r2SCAN+rVV10//rev-vdW-DF2 gives the reaction Ti(CH3)2Cp2(g) + 1/2 Si2Cl6(g) + 11/2 H2(g) → TiSi(s) + 6 C2H4(g) + 3 HCl(g) (remark: this method missed its lab check, putting depositions too far uphill) an electronic energy of reaction of 3.58 eV, a free energy of reaction, ΔGr, at 200 °C and a partial pressure of 1 bar for each gas of 1.85 eV, a free energy of reaction, ΔGr, at 300 °C and a partial pressure of 1 bar for each gas of 1.40 eV and a free energy of reaction, ΔGr, at 400 °C and a partial pressure of 1 bar for each gas of 0.97 eV.
r2SCAN+rVV10//rev-vdW-DF2 predicts that the reaction 11/3 Ni2Al3(s) + Ni(tmeda)Cl2(g) → 2/3 AlCl3(s) + 25/3 NiAl(s) + 2 AlN(s) + 2 C(s) + 4 CH4(g) (tmeda: tetramethylethylenediamine) (remark: this method missed its lab check, putting depositions too far uphill) has an electronic energy of reaction of -10.10 eV, a free energy of reaction, ΔGr, at 200 °C and a partial pressure of 1 bar for each gas of -12.49 eV, a free energy of reaction, ΔGr, at 300 °C and a partial pressure of 1 bar for each gas of -12.90 eV and a free energy of reaction, ΔGr, at 400 °C and a partial pressure of 1 bar for each gas of -13.30 eV.
r2SCAN+rVV10//rev-vdW-DF2 gives the reaction Ni(iPr-dad)2(g) + 2 SiH2I2(g) → NiSi2(s) + 2 iPr-dad(g) + 2 H2(g) + 2 I2(g) (iPr-dad: 1,4-diisopropyl-1,4-diazabutadiene) (remark: this method missed its lab check, putting depositions too far uphill) an electronic energy of reaction of 2.49 eV, a free energy of reaction, ΔGr, at 200 °C and a partial pressure of 1 bar for each gas of 0.35 eV, a free energy of reaction, ΔGr, at 300 °C and a partial pressure of 1 bar for each gas of -0.06 eV and a free energy of reaction, ΔGr, at 400 °C and a partial pressure of 1 bar for each gas of -0.47 eV.
r2SCAN+rVV10//rev-vdW-DF2 predicts that the reaction Co(EtCp)2(g) + 5 CH3CH2OH(g) → Co(s) + 5 CH3CHO(g) + 7 C2H4(g) (remark: this method missed its lab check, putting depositions too far uphill) has an electronic energy of reaction of 7.15 eV, a free energy of reaction, ΔGr, at 200 °C and a partial pressure of 1 bar for each gas of 1.45 eV, a free energy of reaction, ΔGr, at 300 °C and a partial pressure of 1 bar for each gas of 0.44 eV and a free energy of reaction, ΔGr, at 400 °C and a partial pressure of 1 bar for each gas of -0.57 eV.
r2SCAN+rVV10//rev-vdW-DF2 predicts that the overall reaction Co(CO)4 (g) + 2SiH3Cl (g) → CoSi (s) + SiCl2 (g) + 4CO (g) + 3H2 (g) (remark: this method missed its lab check, putting depositions too far uphill) has an electronic energy of reaction of 2.92 eV, a free energy of reaction, ΔGr, at 200 °C and a partial pressure of 1 bar for each gas of -0.35 eV, a free energy of reaction, ΔGr, at 300 °C and a partial pressure of 1 bar for each gas of -0.96 eV and a free energy of reaction, ΔGr, at 400 °C and a partial pressure of 1 bar for each gas of -1.58 eV.
rev-vdW-DF2 predicts that the reaction RuCp2(g) + 5 H2(g) → Ru(s) + 5 C2H4(g) (remark: this method missed its lab check, putting depositions too far uphill) has an electronic energy of reaction of -0.17 eV.
r2SCAN+rVV10//rev-vdW-DF2 gives the reaction Hf(N(CH3)2)3Cp(g) + 13/2 SiH2I2(g) → HfSi(s) + SiI4(g) + 4 C2H4(g) + 9/2 SiI2(g) + 3 HCN(g) + 17/2 H2(g) (remark: this method missed its lab check, putting depositions too far uphill) an electronic energy of reaction of 16.10 eV, a free energy of reaction, ΔGr, at 200 °C and a partial pressure of 1 bar for each gas of 5.87 eV, a free energy of reaction, ΔGr, at 300 °C and a partial pressure of 1 bar for each gas of 4.01 eV and a free energy of reaction, ΔGr, at 400 °C and a partial pressure of 1 bar for each gas of 2.14 eV.
RPBE//rev-vdW-DF2 predicts that the reaction ScI3(g) + 5/4 Si2H6(g) → ScSi(s) + 3/2 SiI2(g) + 15/4 H2(g) (remark: this method missed its lab check, putting depositions too far uphill) has an electronic energy of reaction of 2.32 eV, a free energy of reaction, ΔGr, at 200 °C and a partial pressure of 1 bar for each gas of 0.62 eV, a free energy of reaction, ΔGr, at 300 °C and a partial pressure of 1 bar for each gas of 0.31 eV and a free energy of reaction, ΔGr, at 400 °C and a partial pressure of 1 bar for each gas of -0.01 eV.
RPBE//rev-vdW-DF2 gives the reaction Ni(tmeda)Cl2(g) + chd(g) → Ni(s) + tmeda(g) + C6H6(g) + 2 HCl(g) (chd: 1,3-cyclohexadiene, tmeda: tetramethylethylenediamine) (remark: this method missed its lab check, putting depositions too far uphill) an electronic energy of reaction of 0.06 eV, a free energy of reaction, ΔGr, at 200 °C and a partial pressure of 1 bar for each gas of -1.67 eV, a free energy of reaction, ΔGr, at 300 °C and a partial pressure of 1 bar for each gas of -1.97 eV and a free energy of reaction, ΔGr, at 400 °C and a partial pressure of 1 bar for each gas of -2.27 eV.
rev-vdW-DF2 predicts that the reaction MoO2Br2(g) + 3 SiHCl3(g) + 5 H2(g) → MoSi2(s) + SiBr2(g) + 9 HCl(g) + 2 H2O(g) (remark: this method missed its lab check, putting depositions too far uphill) has an electronic energy of reaction of 5.86 eV, a free energy of reaction, ΔGr, at 200 °C and a partial pressure of 1 bar for each gas of 3.96 eV, a free energy of reaction, ΔGr, at 300 °C and a partial pressure of 1 bar for each gas of 3.51 eV and a free energy of reaction, ΔGr, at 400 °C and a partial pressure of 1 bar for each gas of 3.07 eV.
rev-vdW-DF2 predicts that the reaction 76/5 Ti5Si3(s) + Ti(CH3)2Cp2(g) → 57/5 Ti5Si4(s) + 8 TiH2(s) + 12 TiC(s) (remark: this method missed its lab check, putting depositions too far uphill) has an electronic energy of reaction of -22.35 eV, a free energy of reaction, ΔGr, at 200 °C and a partial pressure of 1 bar for each gas of -21.20 eV, a free energy of reaction, ΔGr, at 300 °C and a partial pressure of 1 bar for each gas of -20.69 eV and a free energy of reaction, ΔGr, at 400 °C and a partial pressure of 1 bar for each gas of -20.15 eV.
rev-vdW-DF2 gives the reaction 1/2 Ni(s) + HI(g) → 1/2 NiI2(s) + 1/2 H2(g) (remark: not checked against measurements) an electronic energy of reaction of -0.57 eV, a free energy of reaction, ΔGr, at 200 °C and a partial pressure of 1 bar for each gas of -0.11 eV, a free energy of reaction, ΔGr, at 300 °C and a partial pressure of 1 bar for each gas of -0.03 eV and a free energy of reaction, ΔGr, at 400 °C and a partial pressure of 1 bar for each gas of 0.06 eV.
rev-vdW-DF2 gives the reaction 2 AlH(CH3)2(g) + RuO4(g) → RuAl2(s) + 4 CO(g) + 7 H2(g) (remark: this method missed its lab check, putting depositions too far uphill) an electronic energy of reaction of -1.04 eV, a free energy of reaction, ΔGr, at 200 °C and a partial pressure of 1 bar for each gas of -6.51 eV, a free energy of reaction, ΔGr, at 300 °C and a partial pressure of 1 bar for each gas of -7.42 eV and a free energy of reaction, ΔGr, at 400 °C and a partial pressure of 1 bar for each gas of -8.35 eV.
optB88-vdW//rev-vdW-DF2 predicts that the reaction 4 Al(CH3CH(CH2)CH3)3(g) + TiCpCl3(g) → TiAl(s) + 3 AlCl(g) + 12 CH3C(CH2)CH3(g) + 5/3 CH3CCH(g) + 31/6 H2(g) (remark: this method missed its lab check, putting depositions too far uphill) has an electronic energy of reaction of 15.72 eV, a free energy of reaction, ΔGr, at 200 °C and a partial pressure of 1 bar for each gas of 1.64 eV, a free energy of reaction, ΔGr, at 300 °C and a partial pressure of 1 bar for each gas of -0.91 eV and a free energy of reaction, ΔGr, at 400 °C and a partial pressure of 1 bar for each gas of -3.46 eV.
rev-vdW-DF2 predicts that the reaction 1/2 [Cu(iPr-amd)]2(g) + 2 [AlH(CH3)2]2(g) → CuAl(s) + Al(iPr-amd)(CH3)2(g) + 2 Al(CH3)3(g) + 2 H2(g) (iPr-amd: N,N'-diisopropylacetamidinate) (remark: this method missed its lab check, putting depositions too far uphill) has an electronic energy of reaction of -1.20 eV, a free energy of reaction, ΔGr, at 200 °C and a partial pressure of 1 bar for each gas of -3.02 eV, a free energy of reaction, ΔGr, at 300 °C and a partial pressure of 1 bar for each gas of -3.37 eV and a free energy of reaction, ΔGr, at 400 °C and a partial pressure of 1 bar for each gas of -3.72 eV.
RPBE//rev-vdW-DF2 gives the reaction Ni(CH2CHCH2)2(g) + 2 SiH2I2(g) → NiSi(s) + SiI4(g) + 2 C2H4(g) + C2H2(g) + 2 H2(g) (remark: this method missed its lab check, putting depositions too far uphill) an electronic energy of reaction of 0.82 eV, a free energy of reaction, ΔGr, at 200 °C and a partial pressure of 1 bar for each gas of -1.17 eV, a free energy of reaction, ΔGr, at 300 °C and a partial pressure of 1 bar for each gas of -1.55 eV and a free energy of reaction, ΔGr, at 400 °C and a partial pressure of 1 bar for each gas of -1.92 eV.
rev-vdW-DF2 gives the reaction Co(tmeda)Cl2(g) + 3 SiH3CH3(g) → CoSi2(s) + tmeda(g) + SiCl2(g) + 3/2 C2H2(g) + 15/2 H2(g) (tmeda: tetramethylethylenediamine) (remark: this method missed its lab check, putting depositions too far uphill) an electronic energy of reaction of 4.63 eV, a free energy of reaction, ΔGr, at 200 °C and a partial pressure of 1 bar for each gas of -0.24 eV, a free energy of reaction, ΔGr, at 300 °C and a partial pressure of 1 bar for each gas of -1.06 eV and a free energy of reaction, ΔGr, at 400 °C and a partial pressure of 1 bar for each gas of -1.90 eV.
optB88-vdW//rev-vdW-DF2 gives the reaction Cu(acac)2(g) + 2 Al(CH3)3(g) → Cu(s) + 2 Al(acac)(CH3)2(g) + 2 CH3(g) (acac: acetylacetonate) (remark: this method missed its lab check, putting depositions too far uphill) an electronic energy of reaction of -1.72 eV, a free energy of reaction, ΔGr, at 200 °C and a partial pressure of 1 bar for each gas of -2.30 eV, a free energy of reaction, ΔGr, at 300 °C and a partial pressure of 1 bar for each gas of -2.40 eV and a free energy of reaction, ΔGr, at 400 °C and a partial pressure of 1 bar for each gas of -2.49 eV.
r2SCAN+rVV10//rev-vdW-DF2 predicts that the reaction MoCp(CO)2(NO)(g) + 1/12 N2H4(g) → Mo(s) + 5/6 CpH(g) + 17/6 CO(g) + 7/12 N2(g) + 1/6 H2O(g) (remark: this method missed its lab check, putting depositions too far uphill) has an electronic energy of reaction of 1.89 eV, a free energy of reaction, ΔGr, at 200 °C and a partial pressure of 1 bar for each gas of -0.70 eV, a free energy of reaction, ΔGr, at 300 °C and a partial pressure of 1 bar for each gas of -1.19 eV and a free energy of reaction, ΔGr, at 400 °C and a partial pressure of 1 bar for each gas of -1.68 eV.
RPBE//rev-vdW-DF2 gives the reaction TiCpCl3(g) + 15 AlH(CH3)2(g) → Al3Ti(s) + AlCp(g) + 10 Al(CH3)3(g) + AlCl3(g) + 15/2 H2(g) (remark: this method missed its lab check, putting depositions too far uphill) an electronic energy of reaction of -5.51 eV, a free energy of reaction, ΔGr, at 200 °C and a partial pressure of 1 bar for each gas of -5.86 eV, a free energy of reaction, ΔGr, at 300 °C and a partial pressure of 1 bar for each gas of -5.98 eV and a free energy of reaction, ΔGr, at 400 °C and a partial pressure of 1 bar for each gas of -6.10 eV.
rev-vdW-DF2 gives the reaction Cu(hfac)(cod)(g) + 2 Al(CH3)3(g) → CuAl2(s) + cod(g) + CHCCHCCF2(g) + 2 HCHO(g) + 4 CH3F(g) + 1/2 H2(g) (cod: 1,5-cyclooctadiene, hfac: hexafluoroacetylacetonate) (remark: this method missed its lab check, putting depositions too far uphill) an electronic energy of reaction of 6.04 eV, a free energy of reaction, ΔGr, at 200 °C and a partial pressure of 1 bar for each gas of 2.02 eV, a free energy of reaction, ΔGr, at 300 °C and a partial pressure of 1 bar for each gas of 1.24 eV and a free energy of reaction, ΔGr, at 400 °C and a partial pressure of 1 bar for each gas of 0.48 eV.
RPBE//rev-vdW-DF2 gives the reaction Sc(Me-amd)Cp2(g) + 25/4 [AlH(CH3)2]2(g) → Al3Sc(s) + 2 AlCp(g) + 15/2 Al(CH3)3(g) + C2H4(g) + 2 HCN(g) + 13/2 H2(g) + 5/2 CH4(g) (Me-amd: N,N'-dimethylacetamidinate) (remark: this method missed its lab check, putting depositions too far uphill) an electronic energy of reaction of 8.03 eV, a free energy of reaction, ΔGr, at 200 °C and a partial pressure of 1 bar for each gas of -2.27 eV, a free energy of reaction, ΔGr, at 300 °C and a partial pressure of 1 bar for each gas of -4.21 eV and a free energy of reaction, ΔGr, at 400 °C and a partial pressure of 1 bar for each gas of -6.15 eV.
r2SCAN+rVV10//rev-vdW-DF2 gives the reaction Ti(CH3)2Cp2(g) + 2 (CH3)3CNH2(g) → Ti(s) + 2 CpH(g) + 2 CH3C(CH3)NH(g) + 4 CH3(g) (remark: this method missed its lab check, putting depositions too far uphill) an electronic energy of reaction of 11.35 eV, a free energy of reaction, ΔGr, at 200 °C and a partial pressure of 1 bar for each gas of 6.52 eV, a free energy of reaction, ΔGr, at 300 °C and a partial pressure of 1 bar for each gas of 5.66 eV and a free energy of reaction, ΔGr, at 400 °C and a partial pressure of 1 bar for each gas of 4.81 eV.
RPBE//rev-vdW-DF2 predicts that the reaction Ni(dmap)2(g) → Ni(s) + 3 C(s) + CO2(g) + N2(g) + 6 CH4(g) (dmap: 1-dimethylamino-2-propoxide) (remark: this method missed its lab check, putting depositions too far uphill) has an electronic energy of reaction of -5.11 eV, a free energy of reaction, ΔGr, at 200 °C and a partial pressure of 1 bar for each gas of -10.76 eV, a free energy of reaction, ΔGr, at 300 °C and a partial pressure of 1 bar for each gas of -11.80 eV and a free energy of reaction, ΔGr, at 400 °C and a partial pressure of 1 bar for each gas of -12.83 eV.